{"formula": "amorphous SiBCN with 8% H (modelled as Si28B24N54C8H10)", "case": "reaction B-C + NH3 → B-NH2 + H-C of one molecule with one B-C bond, at one 1.57 Å bond picked as typical, with the attacked B bonded to 2 N and 1 C, and the leaving C to 2 B and 2 Si at angles of 108°, 113° and 114° to the bond", "xc": "r2SCAN+rVV10", "remark": "this method missed its lab check on reaction energies; the glass is a bond-switching model; this glass's gap and easiest reactions may be those of defects", "energy of the product minus that of the free molecule plus the empty glass [eV]": 0.08}
{"formula": "bare copper(111)", "case": "inhibitor layer of 3-hexyne (bound by hexyne → C6H9* + ½ H2), A = 1.48 nm² per cell", "xc": "RPBE//r2SCAN+rVV10", "remark": "r2SCAN+rVV10 missed its lab check on layers' densities and losses", "number of molecules per unit area at saturation (until sites run out or further molecules gain over 0.7 eV less than the first) [molecules per nm²]": 2.0}
{"formula": "diamond-cubic Ge", "sg": "No. 227", "case": "Se on a lattice site, M_tot = 0 μ_B at q = +2, M_tot = 1 μ_B at q = +1", "xc": "r2SCAN meta-GGA", "remark": "such values missed their lab check", "PL FWHM (0 K, electron capture, initial charge +2) [eV]": 0.04}
{"formula": "YAuSi", "sg": "P63/mmc", "case": "r2SCAN structure", "xc": "r2SCAN + Boltzmann transport with a constant mean free path", "remark": "not checked against measurements", "transverse orbital magnetoresistance Δρ/ρ at Bλ = 100 T nm (averaged over three axes) [%]": 1.1, "transverse orbital magnetoresistance Δρ/ρ at Bλ = 1000 T nm (averaged over three axes) [%]": 40, "three-axis-averaged longitudinal orbital magnetoresistance at Bλ = 100 T·nm [%]": 0.34, "three-axis-averaged longitudinal orbital magnetoresistance at Bλ = 1000 T·nm [%]": 8.1}
{"formula": "a single Ir adatom at an A step (with a square microfacet), with Mn in every second site of its edge, of Ir(111)", "xc": "r2SCAN+rVV10", "remark": "this method missed its lab check on barriers; the adatom is metastable, as it's lower once it enters or rearranges the surface; the added element's arrangement is assumed", "hopping activation energy on the upper side of the step, on the terrace [eV]": 0.398, "diffusion barrier for hopping along the lower step edge [eV]": 1.402, "descent saddle-point energy for the hop mechanism, relative to the upper-edge adsorption site [eV]": 1.021, "additional step-edge barrier for hopping down, taken as descent saddle energy minus terrace saddle energy [eV]": 0.355, "E_ex for descent of the step (from the upper edge) [eV]": 0.111, "Ehrlich–Schwoebel barrier for exchange (step-descent saddle energy minus terrace saddle energy) [eV]": -0.556}
{"formula": "clean TiN(100) surface", "case": "Cl atom (in ClMoO2; bonded to Mo, and to Ti of the surface) of the adsorbed product of the step MoO2Cl2 → MoO2Cl* + Cl*, 0.86 nm⁻² coverage", "xc": "RPBE ΔSCF on r2SCAN+rVV10 geometries", "remark": "its lab check passed, but had no case like this; the product may have lower forms", "Cl 2p3/2 core-level binding energy (CLBE, Fermi-level reference, aligned to one measured peak) [eV]": 199.49}
{"formula": "bare molybdenum(110)", "case": "MoO2Cl2 adsorbed on a full inhibitor layer of ethanol (bound by EtOH → C2H5O* + ½ H2; 5.9 per nm²), less one molecule per cell,, 1.54 nm² slab cell, gas phase at 10 Pa", "xc": "transition-state theory on optB88-vdW//r2SCAN+rVV10", "remark": "not checked against measurements; the reference layer relaxed to a lower form; with estimated vibrations", "log10 of the equilibrium fractional coverage of the molecular (non-dissociated) precursor state at 400 °C, ignoring its reactions": 0.0}
{"formula": "Ruddlesden-Popper Sr3Ti2O7", "case": "(001) film at -3% biaxial strain, space group Ccce", "xc": "r2SCAN+rVV10", "remark": "not checked against measurements", "effective number of neighbours coordinating titanium": 5.9, "maximum displacement of titanium atoms from their ideal sites [Å]": 0.03, "maximum displacement of oxygen atoms from their ideal sites [Å]": 0.23}
{"formula": "bare W(110)", "case": "reaction MoO2Cl2 → MoO2Cl* + Cl* at a full inhibitor layer of aniline (bound by aniline → C6H6N* + ½ H2; 2.0 per nm²), less one molecule per cell,, 1.48 nm² cell", "xc": "rev-vdW-DF2//r2SCAN+rVV10", "remark": "not checked against measurements", "adsorbed-product state energy with respect to the isolated reactants [eV]": -4.91}
{"formula": "GaF₃(011̄2) (5-fold-coordinated site)", "case": "ligand transfer F* + SiCl2(CH3)2 → Cl* + SiFCl(CH3)2, which hands Cl to a top Ga atom (originally bonded to 5 F), surface area of 2.01 nm² per cell", "xc": "transition-state theory on rev-vdW-DF2//r2SCAN+rVV10", "remark": "r2SCAN+rVV10 missed its lab check on barriers", "log10 of the reaction rate per free site (s⁻¹) from the gas at 1 Torr and 150 °C": 4.0, "log10 of the reaction rate per free site (s⁻¹) from the gas at 1 Torr and 250 °C": 3.3, "log10 of the reaction rate per free site (s⁻¹) from the gas at 1 Torr and 350 °C": 2.8, "log10(k/s⁻¹) from the adsorbed state at 150 °C": 6.6, "log10(k/s⁻¹) from the adsorbed state at 250 °C": 7.7, "log10(k/s⁻¹) from the adsorbed state at 350 °C": 8.5}
{"formula": "the gas-phase dissociation AlMe3(NH3)⁺ → AlMe2(NH3) + CH3⁺", "xc": "ωB97M-V//ωB97X-D3(BJ)", "remark": "not checked against measurements", "reaction energy for dissociation at 0 K [eV]": 5.53}
{"formula": "slab model of the orthorhombic Pca21 Hf₀.₅Zr₀.₅O₂ (010) surface (free-standing, 6 cation layers)", "case": "polar direction c, Hf/Zr/Hf/Zr plane sequence, each surface loses 2 O and gains as many NH per 27 Å² cell", "xc": "r2SCAN+rVV10", "remark": "not checked against measurements", "average bond length of surface NH₂ bridging 2 metal atoms [Å]": 2.28, "average Bader charge of surface NH₂ bonded to 2 cations [e]": -0.61, "average metal–oxygen bond distance for surface O bonded to 2 cations [Å]": 2.00, "Bader partial charge averaged over surface oxygen atoms bridging 2 cations [e]": -1.28, "average metal–oxygen bond distance for surface O bonded to 4 cations [Å]": 2.21, "Bader partial charge averaged over surface oxygen atoms bridging 4 cations [e]": -1.38}
{"formula": "4-layer-thick MoS₂ nanosheet with AbA-CaC-BcB-CbC stacking order", "case": "sites labeled bottom to top, uppercase for anions and lowercase for cations", "xc": "rev-vdW-DF2 with spin-orbit coupling", "remark": "not checked against measurements", "layer-projected weight of the conduction band minimum (CBM) on layer 1 from the bottom [%]": 5, "layer-projected weight of the conduction band minimum (CBM) on layer 2 from the bottom [%]": 24, "layer-projected weight of the conduction band minimum (CBM) on layer 3 from the bottom [%]": 49, "layer-projected weight of the conduction band minimum (CBM) on layer 4 from the bottom [%]": 22}
{"formula": "am-Al₂O₃ with 7.2 F per nm² of surface", "case": "reaction Al* + 3 F* + 3 Sn(acac)2(g) → Al vacancy + Al(acac)3(g) + 3 SnF(acac)(g) at a top Al atom (originally bonded to 2 O and 2 F), surface area of 1.11 nm² per cell", "xc": "HSE06-D3(BJ)//r2SCAN+rVV10", "remark": "r2SCAN+rVV10 missed its lab check on which materials etch; one patch of a glass that a learned potential made; the surface is metastable, as it has a lower form", "overall reaction energy, normalised to the number of atoms removed [eV]": 1.35}
{"formula": "w-CoO(0001) with a bridging OH density of 5.7 × 10¹⁴ cm⁻² (Co native oxide model)", "case": "reaction MoCl5 → MoCl4* + Cl* at a full inhibitor layer of acetic acid (bound by AcOH + OH* → C2H3O2* + H2O; 5.7 per nm²), less one molecule per cell,, A = 1.40 nm² per cell", "xc": "optB88-vdW//r2SCAN+rVV10", "remark": "not checked against measurements; in the adsorbed product the ligand only bridges to the surface; other bonds change too; this method nearly closes the oxide's gap", "adsorbed-product state energy with respect to the isolated reactants [eV]": -3.10}
{"formula": "clean RuAl(110) surface", "case": "O atom (bonded to C, and to Al and Ru of the surface) of intact adsorbed hexafluoroacetylacetone (enol), 1.00 nm⁻² coverage", "xc": "PBEsol ΔSCF on r2SCAN+rVV10 geometries", "remark": "its lab check passed, but had no case like this", "O 1s core-level binding energy (CLBE, Fermi-level reference, aligned to one measured peak) [eV]": 531.68}
{"formula": "neutral Co atom interacting with a neutral Tc atom in vacuum", "case": "lowest state found, referenced to the free atoms", "xc": "scalar-relativistic PBE0", "remark": "not checked against measurements", "pair interaction energy at an interatomic distance of 0.6 Å [eV]": 1000.2, "pair interaction energy at an interatomic distance of 0.7 Å [eV]": 534.9, "pair interaction energy at an interatomic distance of 0.8 Å [eV]": 298.4, "pair interaction energy at an interatomic distance of 0.9 Å [eV]": 173.0, "pair interaction energy at an interatomic distance of 1 Å [eV]": 102.3, "pair interaction energy at an interatomic distance of 1.1 Å [eV]": 60.33}
{"formula": "the reaction RuF* → Ru* + F* on Ru(0001) precovered with 3.9 C per nm²", "case": "1.02 nm² cell", "xc": "harmonic transition-state theory on RPBE//rev-vdW-DF2", "remark": "the search may have missed a lower arrangement of the layer", "log₁₀ of the forward rate constant k_f (s⁻¹) at 200 °C": -1.5, "log₁₀ of the forward rate constant k_f (s⁻¹) at 300 °C": 1.0, "log₁₀ of the forward rate constant k_f (s⁻¹) at 400 °C": 2.7, "300 °C reverse rate constant per site at unit coverages, log10(k/s⁻¹)": 11.2}
{"formula": "GaN capped with SiO₂ on its polar surfaces", "case": "O atom (bonded to 2 Si at 1.63 Å with an angle of 130°; 5.0 Å from the defect's centre; 4.4 Å into the amorphous SiO2 from the interface at the Ga face (0001) of GaN) at an O vacancy (charge 0; 3.6 Å into the amorphous SiO2 from the interface at the Ga face (0001) of GaN) in a stack", "xc": "HSE06 ΔSCF", "remark": "atoms' shifts narrowly missed their lab check; one small model of the interface", "O 1s core-level shift relative to the same atom in the defect-free structure [eV]": -0.09}
{"formula": "bcc W(110) / 6 atomic planes of Ta-terminated anti-CdI2-type Ta2N(0001) / bcc W(110) junction", "case": "listed bottom to top, 9:8:9 surface-cell match, strain ≤ 2.1%, close-packed rows parallel", "xc": "r2SCAN + Landauer transport", "remark": "this method missed its lab check on sharp joins of pure metals; an idealized interface", "AR [fΩ m²]": 2.38, "⟨R⟩, average electron reflection probability [%]": 65.5, "Landauer G/A [×10¹⁵ S/m²]": 0.2747}
{"formula": "an O vacancy near the interface of amorphous Al2O3 on amorphous InGa3Zn2O8", "case": "1.9 Å into the amorphous Al2O3 from interface 2, at a site bonded to 2 Al, Fermi level at the VBM of amorphous InGa3Zn2O8, against O2 molecules", "xc": "HSE06 hybrid DFT", "remark": "one site in one model; not converged with the cell's size; a lower structure may be missing; not checked against measurements", "E_f (q = +2) [eV]": -2.10}
{"formula": "a-In–Ga–Zn–O with cation ratio In:Ga:Zn = 10:1:1", "case": "In atom (neighbours O at 2.04, 2.11, 2.14, 2.19 and 2.19 Å; nearest metal In at 3.11 Å; 2.82 Å from the defect) at interstitial H (charge 0; as H on metal; nearest metals Zn at 1.7 Å, In at 2.2 Å, In at 2.8 Å, In at 3.0 Å and Ga at 3.2 Å)", "xc": "r2SCAN meta-GGA", "remark": "a learned potential made the glass; the structure isn't a minimum in HSE06; this method's Ga and In couplings were 30 to 70% too small in two measured radicals; the isotropic part lacks core polarization; this form is never the stable one in HSE06", "isotropic hyperfine interaction with the indium-115 nucleus [MHz]": -36.5, "smallest-magnitude eigenvalue of the In-115 hyperfine matrix [MHz]": -35.3, "¹¹⁵In HFCC (intermediate-magnitude principal component) [MHz]": -36.3, "¹¹⁵In hyperfine coupling tensor principal component (largest in magnitude) [MHz]": -37.8}
{"formula": "α-quartz SiO2", "sg": "P3221", "case": "Pt on Si's site, charge 0, spin 1, about C2 symmetry, nucleus: Si with 4 O at 1.60 to 1.62 Å, 3.3 Å from the atom with the most spin, mean of 2 alike", "xc": "HSE06 hybrid DFT", "Voronoi spin population of the atom [electrons]": 0.004, "l = 0 projected spin population in the atom's PAW sphere [electrons]": -0.001, "N_d↑ − N_d↓ in the atom's PAW sphere [electrons]": 0.003}
{"formula": "K₂Ni₁₂As₇", "sg": "No. 174", "case": "structure optimized with r2SCAN", "xc": "PBEsol + Boltzmann transport with a constant relaxation time", "remark": "the same calculation in r2SCAN missed its lab check on Hall coefficients for a constant mean free path; the mean Hall coefficient's sign depends on the scattering that is assumed; so anisotropic that a polycrystal's value can lie far from the mean", "ordinary Hall effect (OHE) coefficient in a weak a-axis magnetic field at 295 K (negative for electrons) [×10⁻¹⁰ m³/C]": -2.94, "low-field ordinary Hall coeff. (295 K, B ∥ c, n-type negative) [×10⁻¹⁰ m³/C]": 4.47, "ordinary Hall effect (OHE) coefficient averaged over orientations at 295 K (weak field, negative for electrons) [×10⁻¹⁰ m³/C]": -0.474}